Simulation summary

| compound | symmetry | theory | volume-normalised absorption cross-section of a small spherical particle in water over 400–700 nm [μm²/μm³] | volume-normalised absorption cross-section of a small spherical particle in water over 700–1350 nm [μm²/μm³] |
|---|---|---|---|---|
| Pd₉In₂Te | No. 123 | r2SCAN | 14 | 3.6 |
| HfZrRhCu | No. 38 | r2SCAN | 16 | 4.7 |
| CaNiCu | No. 74 | r2SCAN | 22 | 4.5 |
| ErPdCu₄ | No. 216 | r2SCAN | 19 | 6.0 |
| MnPd₃ | No. 225 | r2SCAN | 14 | 4.3 |
| La2IrCu3Ga4 | P-4m2 | r2SCAN | 23 | 4.9 |
| MgNiB4 | Pbam | r2SCAN | 15 | 8.1 |
| Co₂RhGa₄ | No. 139 | r2SCAN | 20 | 6.6 |